Ga₆Ta₁₀C (P3̄1m); DFT (r2SCAN); G 116 GPa; modulus of elasticity in tension 293 GPa; Poisson's coefficient ν 0.26; ρ 13.8 g/cm3; bulk modulus under hydrostatic loading 206 GPa; universal anisotropy index (5G_V/GR + KV/KR − 6) 0.21
CeSe₂O₆ (P2₁/c); DFT (r2SCAN); G 26.5 GPa; modulus of elasticity in tension 66.2 GPa; Poisson's coefficient ν 0.25; ρ 4.90 g/cm3; bulk modulus under hydrostatic loading 39.3 GPa; universal anisotropy index (5G_V/GR + KV/KR − 6) 1.0
Al₄ZnSr₃ (Pmmn); DFT (r2SCAN); G 23.1 GPa; modulus of elasticity in tension 57.7 GPa; Poisson's coefficient ν 0.25; ρ 3.23 g/cm3; bulk modulus under hydrostatic loading 37.2 GPa; universal anisotropy index (5G_V/GR + KV/KR − 6) 1.3
Hf3TiZn8 (P3m1); DFT (r2SCAN); G 77.8 GPa; modulus of elasticity in tension 192 GPa; Poisson's coefficient ν 0.24; ρ 9.69 g/cm3; bulk modulus under hydrostatic loading 122 GPa; universal anisotropy index (5G_V/GR + KV/KR − 6) 0.01
Pd₃CoY₄ (Pmm2); DFT (r2SCAN); G 27.6 GPa; modulus of elasticity in tension 74.2 GPa; Poisson's coefficient ν 0.35; ρ 6.97 g/cm3; bulk modulus under hydrostatic loading 79.8 GPa; universal anisotropy index (5G_V/GR + KV/KR − 6) 0.68
GaIrRuMn (F4̄3m); DFT (r2SCAN); G 123 GPa; modulus of elasticity in tension 314 GPa; Poisson's coefficient ν 0.28; ρ 12.8 g/cm3; bulk modulus under hydrostatic loading 232 GPa; universal anisotropy index (5G_V/GR + KV/KR − 6) 0.36
Al₆PtDy₂Si₄ (R3̄m); DFT (r2SCAN); G 54.9 GPa; modulus of elasticity in tension 138 GPa; Poisson's coefficient ν 0.25; ρ 5.24 g/cm3; bulk modulus under hydrostatic loading 93.0 GPa; universal anisotropy index (5G_V/GR + KV/KR − 6) 0.24
MnEr₆Te₂ (P6̄2m); r2SCAN+rVV10; G 36.1 GPa; modulus of elasticity in tension 90.7 GPa; Poisson's coefficient ν 0.26; ρ 9.34 g/cm3; bulk modulus under hydrostatic loading 61.3 GPa; universal anisotropy index (5G_V/GR + KV/KR − 6) 0.47
ScBiBa₂O₆ (Fm3̄m); DFT (r2SCAN); G 88.6 GPa; modulus of elasticity in tension 219 GPa; Poisson's coefficient ν 0.24; ρ 7.04 g/cm3; bulk modulus under hydrostatic loading 138 GPa; universal anisotropy index (5G_V/GR + KV/KR − 6) 0.01
IrLa₂S (R3̄m); r2SCAN+rVV10; G 36.1 GPa; modulus of elasticity in tension 94.5 GPa; Poisson's coefficient ν 0.31; ρ 7.98 g/cm3; bulk modulus under hydrostatic loading 81.8 GPa; universal anisotropy index (5G_V/GR + KV/KR − 6) 0.54
InZn₂Nb (P4/mmm); DFT (r2SCAN); G 76.5 GPa; modulus of elasticity in tension 191 GPa; Poisson's coefficient ν 0.25; ρ 8.43 g/cm3; bulk modulus under hydrostatic loading 125 GPa; universal anisotropy index (5G_V/GR + KV/KR − 6) 0.04
Au₅Ca₆ (Immm); DFT (r2SCAN); G 18.2 GPa; modulus of elasticity in tension 48.2 GPa; Poisson's coefficient ν 0.33; ρ 7.25 g/cm3; bulk modulus under hydrostatic loading 46.6 GPa; universal anisotropy index (5G_V/GR + KV/KR − 6) 0.10
ErKP₂S₇ (P2₁/c); DFT (r2SCAN); G 12.7 GPa; modulus of elasticity in tension 32.4 GPa; Poisson's coefficient ν 0.27; ρ 3.09 g/cm3; bulk modulus under hydrostatic loading 23.0 GPa; universal anisotropy index (5G_V/GR + KV/KR − 6) 1.0
AlPt₆V (P4/mmm); DFT (r2SCAN); G 102 GPa; modulus of elasticity in tension 269 GPa; Poisson's coefficient ν 0.32; ρ 17.6 g/cm3; bulk modulus under hydrostatic loading 252 GPa; universal anisotropy index (5G_V/GR + KV/KR − 6) 0.19
RuHfSi (Ima2); DFT (r2SCAN); G 121 GPa; modulus of elasticity in tension 305 GPa; Poisson's coefficient ν 0.26; ρ 11 g/cm3; bulk modulus under hydrostatic loading 215 GPa; universal anisotropy index (5G_V/GR + KV/KR − 6) 0.12
ErK₃Cl₆ (P2₁/c); r2SCAN+rVV10; G 9.0 GPa; modulus of elasticity in tension 23.5 GPa; Poisson's coefficient ν 0.31; ρ 2.89 g/cm3; bulk modulus under hydrostatic loading 20.0 GPa; universal anisotropy index (5G_V/GR + KV/KR − 6) 0.15
Co₇Mn₉ (Pm3̄m); DFT (r2SCAN); G 106 GPa; modulus of elasticity in tension 264 GPa; Poisson's coefficient ν 0.24; ρ 7.96 g/cm3; bulk modulus under hydrostatic loading 172 GPa; universal anisotropy index (5G_V/GR + KV/KR − 6) 0.28
AgY₅ (C2/m); DFT (r2SCAN); G 26.9 GPa; modulus of elasticity in tension 66.7 GPa; Poisson's coefficient ν 0.24; ρ 5.03 g/cm3; bulk modulus under hydrostatic loading 42.6 GPa; universal anisotropy index (5G_V/GR + KV/KR − 6) 0.52
CaBiSe2F (P4/nmm); r2SCAN+rVV10; G 22.5 GPa; modulus of elasticity in tension 59.7 GPa; Poisson's coefficient ν 0.33; ρ 6.03 g/cm3; bulk modulus under hydrostatic loading 55.4 GPa; universal anisotropy index (5G_V/GR + KV/KR − 6) 3.4
Ir₂Fe (I4/mmm); DFT (r2SCAN); G 156 GPa; modulus of elasticity in tension 395 GPa; Poisson's coefficient ν 0.26; ρ 18 g/cm3; bulk modulus under hydrostatic loading 277 GPa; universal anisotropy index (5G_V/GR + KV/KR − 6) 0.36
K₂Ge₄O₇ (P3̄m1); DFT (r2SCAN); G 32.0 GPa; modulus of elasticity in tension 80.9 GPa; Poisson's coefficient ν 0.27; ρ 3.79 g/cm3; bulk modulus under hydrostatic loading 49.3 GPa; universal anisotropy index (5G_V/GR + KV/KR − 6) 2.0
MgNiIn4 (I4/mcm); DFT (r2SCAN); G 24.4 GPa; modulus of elasticity in tension 64.8 GPa; Poisson's coefficient ν 0.33; ρ 7.08 g/cm3; bulk modulus under hydrostatic loading 62.9 GPa; universal anisotropy index (5G_V/GR + KV/KR − 6) 0.07
Ga₅Mg₆N (R3̄c); DFT (r2SCAN); G 22.7 GPa; modulus of elasticity in tension 60.5 GPa; Poisson's coefficient ν 0.33; ρ 3.93 g/cm3; bulk modulus under hydrostatic loading 60.4 GPa; universal anisotropy index (5G_V/GR + KV/KR − 6) 1.6
copper(II) hexafluoroarsenate (Cu(AsF₆)₂) (P1̄); r2SCAN+rVV10; G 16.8 GPa; modulus of elasticity in tension 42.2 GPa; Poisson's coefficient ν 0.25; ρ 4.17 g/cm3; bulk modulus under hydrostatic loading 26.8 GPa; universal anisotropy index (5G_V/GR + KV/KR − 6) 0.99
Ti4TaAl3 (P4/mmm); DFT (r2SCAN); G 54.3 GPa; modulus of elasticity in tension 142 GPa; Poisson's coefficient ν 0.31; ρ 5.73 g/cm3; bulk modulus under hydrostatic loading 125 GPa; universal anisotropy index (5G_V/GR + KV/KR − 6) 8.3
Al₅Au₂Ca (Immm); DFT (r2SCAN); G 48.8 GPa; modulus of elasticity in tension 125 GPa; Poisson's coefficient ν 0.28; ρ 6.27 g/cm3; bulk modulus under hydrostatic loading 92.7 GPa; universal anisotropy index (5G_V/GR + KV/KR − 6) 0.06
SnPtEu (Pnma); DFT (r2SCAN); G 32.3 GPa; modulus of elasticity in tension 86.3 GPa; Poisson's coefficient ν 0.34; ρ 11 g/cm3; bulk modulus under hydrostatic loading 87.3 GPa; universal anisotropy index (5G_V/GR + KV/KR − 6) 0.31
Bi₂Ca₂Sr₂S (I4/mmm); r2SCAN+rVV10; G 27.0 GPa; modulus of elasticity in tension 65.9 GPa; Poisson's coefficient ν 0.22; ρ 4.99 g/cm3; bulk modulus under hydrostatic loading 39.2 GPa; universal anisotropy index (5G_V/GR + KV/KR − 6) 0.61
Zr₂Sc₃ (C2/m); DFT (r2SCAN); G 39.5 GPa; modulus of elasticity in tension 99.1 GPa; Poisson's coefficient ν 0.25; ρ 4.36 g/cm3; bulk modulus under hydrostatic loading 67.1 GPa; universal anisotropy index (5G_V/GR + KV/KR − 6) 0.25
C8H18N3OP (P-1); r2SCAN+rVV10; G 5.9 GPa; modulus of elasticity in tension 15.2 GPa; Poisson's coefficient ν 0.28; ρ 1.28 g/cm3; bulk modulus under hydrostatic loading 11.2 GPa; universal anisotropy index (5G_V/GR + KV/KR − 6) 2.3
Cu₂YLaSi₂ (P3̄m1); DFT (r2SCAN); G 56.3 GPa; modulus of elasticity in tension 141 GPa; Poisson's coefficient ν 0.25; ρ 5.69 g/cm3; bulk modulus under hydrostatic loading 91.8 GPa; universal anisotropy index (5G_V/GR + KV/KR − 6) 0.65
Ir₆WZr (P6̄m2); DFT (r2SCAN); G 190 GPa; modulus of elasticity in tension 479 GPa; Poisson's coefficient ν 0.26; ρ 19.8 g/cm3; bulk modulus under hydrostatic loading 331 GPa; universal anisotropy index (5G_V/GR + KV/KR − 6) 0.08